First-principles data

a-SiO₂ with one OH per six Si and one extra Ir atom, charge state +3, averaged over the lowest-energy site in each cell
functional: r2SCAN
remark: this method missed its lab check; the glass is a bond-switching model
separation of the iridium atom from its closest neighbor: 2.05 Å